Simulation summary

compound & space group & case & method & remark & result \\
\hline
bare Mo(110) & - & MoO2Cl2 adsorbed on a full inhibitor layer of pivalic acid (bound by tBuCOOH → C5H9O* + O* + ½ H2; 2.6 per nm²), 1.54 nm² cell & r²SCAN+rVV10 & not checked against measurements; it binds more strongly between the inhibitors & molecular ΔE$_{ads}$ (negative for binding) -0.48 eV \\
H-terminated Si(110) (one H per top Si atom) with 4.8 H per nm² replaced by Br & - & removal of one surface atom as SiBr4(g), 1.25 nm² surface cell & r²SCAN+rVV10 & not checked against measurements; an upper bound & energy of removal at the most favourable site found, using surface ligands where any are needed 5.92 eV \\
bare Ru(0001) & - & tetrakis(ethylmethylamido)hafnium adsorbed on a full inhibitor layer of 3-hexyne (bound by hexyne → C6H9* + ½ H2; 3.2 per nm²), less one molecule per cell,, 1.57 nm² cell & transition-state theory on r²SCAN+rVV10 & not checked against measurements; with estimated vibrations & log10 k$_{des}$ (k$_{des}$ in s⁻¹) for desorption of the intact molecule at 150 °C 12.7 \\
interstitial oxygen in an amorphous Ta$_2$O$_5$ stack between TiN(001) electrodes & - & 1.9 Å from the terminating plane of the electrode at interface 1, density per area 8.6×10¹³ cm⁻² & r2SCAN meta-GGA & one site in one model; the defect moves or rebonds away from this site; another form of the defect shifts it differently; the oxide holds a little charge at the Fermi level; only its sign was checked against measurements & electron Schottky barrier shift (positive if the effective work function rises) 0.05 eV \\
the aqueous cleavage of the Ge-H bond of Ge(SiH3)2F-H (a cluster model of SiGe) by HF & - & 3 further explicit waters, etchant at 1 mol/L, an alternative to the lowest path found, direct path with no adduct & ωB97M-V/C-PCM//B3LYP-D4 & this method missed its lab check; ωB97M-V's barriers for Ge and SiGe are far above those from measured etch rates & maximum Gibbs energy rise from the reactants or any minimum to a later transition state at 25 °C 136.1 kJ mol⁻¹ \\
gaseous WO(NMe2) & - & name: (dimethylamido)oxotungsten & ωB97M-V without VV10//ωB97X-D3(BJ) & not checked against measurements & mean static electronic polarizability ⟨α⟩ 12.5 Å3 \\
ring-opening step cyclo[CH(O)CHCHCHCH]* -> CHCHCHCHCHO* on the Ni(111) surface & - & - & rev-vdW-DF2 & not checked against measurements & ΔE of reaction with adsorbates at infinite separation -0.24 eV \\
the reaction Rh(cod)* + O* → Rh(cyclo[CH2CH2CHCHCH2CHCHCH])* + OH* on Rh(211) & - & cod: 1,5-cyclooctadiene & harmonic transition-state theory on rev-vdW-DF2 & this method missed its lab check on barriers & log₁₀(k$_1$/s⁻¹), forward step, per site with θ = 1 for each adsorbed reactant, T = 200 °C 2.6; log₁₀(k$_1$/s⁻¹), forward step, per site with θ = 1 for each adsorbed reactant, T = 300 °C 4.3; log₁₀(k$_1$/s⁻¹), forward step, per site with θ = 1 for each adsorbed reactant, T = 400 °C 5.6; common logarithm of the rate constant of the back reaction in s⁻¹ per site, at 300 °C and unit coverages 1.6 \\
single oxygen vacancy near the interface between (100)-oriented orthorhombic Hf$_{0.5}$Zr$_{0.5}$O$_2$ and the amorphous SiO$_2$ beneath it & - & 0.3 Å into the orthorhombic Hf0.5Zr0.5O2 from interface 2, total charge +1, reaction: H in the O vacancy → the vacancy + H on a nearby anion & HSE06 hybrid DFT & one path at one site in one model; not checked against measurements & forward energy barrier 2.15 eV; reverse energy barrier 1.16 eV; energy change of the reaction (products minus reactants) 0.99 eV \\
4H-SiC & - & interstitial Mg atom, 4H, q = +2, without phonon-carrier scattering, isotropic average & r²SCAN + T-matrix and Boltzmann transport & this method missed its lab check on dopants that give free carriers; the defect's scattering is probably a little low & critical defect concentration for a 10% drop in κ$_L$ at 300 K 1.1e+19 cm^-3; critical defect concentration for a 50% drop in κ$_L$ at 300 K 2.4e+20 cm^-3 \\
loss of Cl⁻ from (SiCl$_3$)$_2$O on gas-phase electron attachment to leave neutral SiCl$_3$OSiCl$_2$ & - & parent molecule: hexachlorodisiloxane & ωB97M-V//ωB97X-D3(BJ) & not checked against measurements & reaction threshold energy from thermochemistry at 0 K 1.30 eV \\
gas-phase ion-pair formation e⁻ + NiCl2(SMe2) → NiCl2⁻ + Me2S⁺ + e⁻ & - & - & B2GP-PLYP-D3(BJ)//ωB97X-D3(BJ) & not checked against measurements & reaction threshold energy from thermochemistry at 0 K 6.25 eV \\
Mg-Si co-doped wurtzite AlN with 16.7% Mg and 16.7% Si on the cation sites & - & (0001) monodomain film, in-plane biaxial strain +2%, a single quasi-random Al$_{32}$Mg$_8$Si$_8$N$_{48}$ configuration & r²SCAN+rVV10 & not checked against measurements & second-order elastic constant C11 338 GPa; second-order elastic constant C12 105 GPa; second-order elastic constant C13 103 GPa; second-order elastic constant C33 293 GPa; second-order elastic constant C44 120 GPa \\
silanol-terminated SiO$_2$ (α-cristobalite, (101) face) with 4.9 single ≡Si–OH sites per nm² & - & C atom (in C6H17HfN2O; bonded to 2 H, N and C; one of 2 alike) of the adsorbed product of the step O-Hf(NEtMe)3* + H2O → O-Hf(NEtMe)2(OH)* + HNEtMe (earlier: Hf(NEtMe)4 binds at O-H and loses NEtMe as HNEtMe), surface coverage 0.61 nm⁻² & PBEsol ΔSCF on r²SCAN+rVV10 geometries & its lab check passed, but had no case like this; the product may have lower forms & C 1s core-level binding energy (CLBE, from the surface's pre-adsorption vacuum level, aligned to one measured peak) 290.58 eV \\
TiN(111), with a full layer of O in the places of the next N, and H on one O in three, carrying the product of O-H* + RuO4 → O* and (RuO4·H)* & - & reaction RuO3(OH)* + H2 → RuHO2(OH)2*, 0.93 nm² cell & RPBE//r²SCAN+rVV10 & not checked against measurements; a structure isn't fully relaxed; includes a rearrangement of the surface; the adsorbed molecule has a nearly broken bond; the reference surface relaxed to a lower form & energy barrier with respect to the adsorbed state 1.41 eV \\
an extra Al atom in hydrogenated amorphous silicon nitride (SiN:H) with 20% H & - & charge 0, mean over cells' lowest sites & DD-PBE0 on r²SCAN geometries & not checked against measurements; the glass is a bond-switching model; an electronic state is unsure; charge or spin leaves the guest in some cells; the guest binds to a flaw of the glass in some cells & solution energy relative to an isolated Al atom -3.10 eV \\
(410) symmetrical tilt boundary (Σ = 17, [001] axis) in f.c.c. Ir & - & - & r²SCAN + Landauer transport & this method missed its lab check; may not be converged & specific resistance (resistance × area) 0.623 fΩ m²; mean electron reflectivity 55.9 %; Landauer–Büttiker conductance per unit area 0.8977 ×10¹⁵ S/m² \\
aqueous In–N oxidation reaction between H$_2$O$_2$ and the InCl$_2$(H$_2$O)–NH$_2$ molecular cluster model of InN & - & 3 additional explicit water molecules, 1 M etchant, stepwise oxidation & ωB97M-V/SMD//B3LYP-D4 & this method missed its lab check; probably too high, as this functional overestimates saddles with a long O-O bond; includes the metal's uptake of water; the metal may hold too few waters & Gibbs energy of the second transition state relative to the separated reactants (In-O forms, N-O forms, In-N breaks and O-O breaks, 25 °C) 132.7 kJ/mol \\
amorphous 2:2:1 indium-gallium-zinc oxide & - & O atom (bonded to 1 In, 1 Ga and 1 Zn; 3.80 Å from the defect) at interstitial H (charge -1; as a hydroxyl; nearest metals Ga at 2.4 Å, In at 2.6 Å, In at 2.6 Å, In at 2.6 Å and In at 2.9 Å) & LAK on r²SCAN geometries & such values missed their lab check; a learned potential made the glass; it may ionize in a larger cell; metals trap two of the electrons, and in HSE06 such forms are almost never as stable as charge +1 & electric quadrupole coupling constant C_Q of the O-17 nucleus 5.45 MHz \\
P_Ta defect 3.3 Å beneath the Si-terminated (10$\bar{1}$2) surface of TaSi$_2$ & - & P moves off-site on relaxation & r²SCAN+rVV10 on rescaled rev-vdW-DF2 geometries & the same calculation in rev-vdW-DF2 missed its lab check on pure metals; metastable, as a structure with a displaced host atom lies lower & formation energy of substitutional P at the Ta site relative to PH$_3$(g) − 3/2 H$_2$(g) and Ta(s) 3.55 eV \\
tetragonal Al$_2$Cu & I4/mcm & S$_{i}$ diffusion, along the slowest direction, in the (001) plane & PBEsol + harmonic transition-state theory on rescaled r²SCAN geometries and vibrations & not checked against measurements; most of the impurity would be trapped at vacancies, so a measured diffusivity would be lower & log₁₀ D (D in m²/s) at 100 °C -28.5; log₁₀ D (D in m²/s) at 400 °C -18.4; log₁₀ D (D in m²/s) at 800 °C -13.7; activation energy for diffusion from the Arrhenius slope at 400 °C 1.68 eV; base-10 logarithm of the Arrhenius prefactor for diffusion in m²/s at 400 °C -5.8 \\
zinc-blende GeSi & - & Pt atom occupying a Ge lattice site, ordered cell, neutral defect density 1e20 cm⁻³ & PBEsol (partly with r²SCAN force constants) + T-matrix and Boltzmann transport & the same calculation in r2SCAN missed its lab check; rough, as its electronic state depends on the k-points; the real, disordered material conducts heat much less well; rough, as an atom is too loosely held to be harmonic; the force constants are rough & mean inverse phonon lifetime at 0.5 THz from the defect mass difference alone 0.037 ns⁻¹; mean inverse phonon lifetime at 1 THz from the defect mass difference alone 0.84 ns⁻¹; mean inverse phonon lifetime at 1.5 THz from the defect mass difference alone 10 ns⁻¹; mean inverse phonon lifetime at 2 THz from the defect mass difference alone 140 ns⁻¹; mean inverse phonon lifetime at 3 THz from the defect mass difference alone 32 ns⁻¹; mean inverse phonon lifetime at 4 THz from the defect mass difference alone 33 ns⁻¹ \\
gas-phase dissociative electron attachment e⁻ + AsH2(OiPr) → AsH(OiPr) + H⁻ & - & - & ωB97M-V//ωB97X-D3(BJ) & not checked against measurements & reaction threshold energy from thermochemistry at 0 K 2.14 eV \\
cubic BN & - & interstitial H atom paired with an interstitial H atom, minimum-energy configuration at every charge state & HSE06 hybrid DFT & the pair may not be bound; not checked against measurements & ε(+2/0) − E$_{VBM}$ at ΔV/V = -1.5% (hydrostatic) 1.935 eV; ε(+2/0) − E$_{VBM}$ at ΔV/V = +1.5% (hydrostatic) 1.959 eV; (+2/0) transition level above the valence band maximum under -2% biaxial (001) in-plane strain, for the lowest-energy orientation 1.834 eV; (+2/0) transition level above the valence band maximum under +2% biaxial (001) in-plane strain, for the lowest-energy orientation 1.811 eV; ε(+2/0) − E$_{VBM}$ for the lowest-energy orientation under [110] uniaxial stress at -1% strain 1.902 eV; ε(+2/0) − E$_{VBM}$ for the lowest-energy orientation under [110] uniaxial stress at +1% strain 1.911 eV \\
C54 TiSi$_2$ & - & Ti monovacancy paired with an In atom occupying a Ti lattice site, at the energy minimum of the migration path & RPBE & a rival form or path lies close; not checked against measurements & defect relaxation volume 8.0 Å3 \\
monoclinic ZrHfO$_4$ & Pc & La atom occupying a Zr lattice site, polar orthorhombic phase, Hf and Zr in alternate (001) planes, charge +1, spin 1, about C1 symmetry, nucleus: Hf with 7 O at 2.02 to 2.31 Å, 5.14 Å from the atom with the most spin & PBEsol on HSE06 geometries & a lower, rearranged state exists; the defect's images may have set the spin's place & ∫(ρ↑ − ρ↓) dV over the atom's Voronoi cell -0.007 electrons \\
gaseous GeBr2I2⁻ & - & doublet, anion of: dibromodiiodogermane & ωB97X-D3(BJ) & - & Ge–Br distance (center to ligand) 2.379 angstrom; Ge–I distance (center to ligand) 2.700 angstrom; angle between two Ge–Br bonds 101 deg; Br–Ge–I angle 104 deg; angle between two Ge–I bonds 135 deg \\
second activated complex in the rupture of the Si–N bond of Si(NHSiH$_3$)$_2$F–NHSiH$_3$ (a cluster mimicking silicon nitride) by H$_2$F$_3$⁻ in aqueous medium & - & 3 further explicit waters, etchant at 1 mol/L, associative path; at this point: 4 H transfers & B3LYP-D4/C-PCM & - & r(Si–N_leaving) 1.729 angstrom; modulus of the imaginary frequency ω$_i$ 923 cm-1 \\
H atom transfer from adsorbed Ta(C$_2$H$_5$)F$_4$ to the Al-terminated Al$_3$Ta(110) surface, leaving Ta(C$_2$H$_4$)F$_4$* & - & - & rev-vdW-DF2 & this method missed its lab check; the barrier may be too low, as DFT didn't follow the whole path & barrier height from the adsorbed reactant to the transition state 0.76 eV \\
gaseous BF(OH2)⁺ & - & doublet, cation of: aquafluoroboron & ωB97X-D3(BJ) & - & Hirshfeld charge of the boron atom 0.46 e; Hirshfeld charge of the fluorine atom -0.05 e; Hirshfeld charge on the aqua ligand 0.59 e; unpaired spin population on boron from Hirshfeld analysis 0.83; unpaired spin population on fluorine from Hirshfeld analysis 0.06; Hirshfeld spin population on the aqua ligand 0.1 \\
α-ThSi2-type LaSi$_2$ & I4$_1$/amd & structure optimized with r2SCAN & r²SCAN + SOC & - & specific Sharvin conductance, (001) plane 0.495 ×10¹⁵ S/m²; specific Sharvin conductance, (100) plane 0.532 ×10¹⁵ S/m²; specific Sharvin conductance, (110) plane 0.538 ×10¹⁵ S/m²; specific Sharvin conductance, (101) plane 0.521 ×10¹⁵ S/m²; specific Sharvin conductance, (111) plane 0.537 ×10¹⁵ S/m² \\
gallium zinc oxide (amorphous, 1 Ga per 5 Zn) & - & O atom (bonded to 4 Zn; 3.92 Å from the defect) at interstitial H (charge -1; as a hydroxyl; nearest metals Zn at 2.4 Å, Zn at 2.4 Å, Zn at 2.4 Å, Ga at 2.9 Å and Zn at 2.9 Å) & HSE06 on r²SCAN geometries & such values missed their lab check; a learned potential made the glass; metals trap two of the electrons, and in HSE06 such forms are almost never as stable as charge +1 & electric quadrupole coupling constant C_Q of the O-17 nucleus -1.87 MHz \\